| Formula | Symmetry | Case | Functional | Volume per atom [Å^3/atom] |
|---|---|---|---|---|
| CoNi2Sn6 | I4/mmm | -2.4% biaxial strain in the (001) plane | PBEsol | 19.0 |
| ZrSnSSe3 | #156 | (0001) biaxial strain, ε = +1% | PBE+D3(BJ) | 24.8 |